Computed values

Al incorporated on the Si sublattice complexed with H in an interstitial position in α-quartz SiO$_{2}$ (lowest-energy configuration for each charge state) was studied in HSE06 (remark: not checked against measurements), where its formation energy change ΔE$_{form}$ of the defect in charge state 0 for a -1.5% hydrostatic change in cell volume equals 37 meV, its formation energy change ΔE$_{form}$ of the defect in charge state 0 for a +1.5% hydrostatic change in cell volume equals -37 meV, its E$_{form}$(ε$_{biax}$ = -2%) − E$_{form}$(ε$_{biax}$ = 0), (001) plane, q = 0 equals 100 meV, its E$_{form}$(ε$_{biax}$ = +2%) − E$_{form}$(ε$_{biax}$ = 0), (001) plane, q = 0 equals -108 meV, its change in defect formation energy at -1% strain under uniaxial stress along [100] for charge state 0, most favorable orientation equals 9 meV and its change in defect formation energy at +1% strain under uniaxial stress along [100] for charge state 0, most favorable orientation equals -40 meV.

Within HSE06, Sc incorporated on the Al sublattice complexed with a N-site vacancy in wurtzite AlN (lowest-energy configuration for each charge state) (remark: not checked against measurements) is found to have a hydrostatic strain-induced shift in formation energy for charge state q = +1 at ΔV/V = -1.5%, with E$_{F}$ at the valence band maximum of 86 meV, a hydrostatic strain-induced shift in formation energy for charge state q = +1 at ΔV/V = +1.5%, with E$_{F}$ at the valence band maximum of -92 meV, a ΔE$_{form}$ (-2% biaxial strain, (001) plane, q = +1, E$_{F}$ at VBM) of 83 meV, a ΔE$_{form}$ (+2% biaxial strain, (001) plane, q = +1, E$_{F}$ at VBM) of -146 meV, a change in defect formation energy at -1% strain under uniaxial stress along [100] for charge state +1, most favorable orientation, Fermi level at the VBM of -10 meV and a change in defect formation energy at +1% strain under uniaxial stress along [100] for charge state +1, most favorable orientation, Fermi level at the VBM of -31 meV.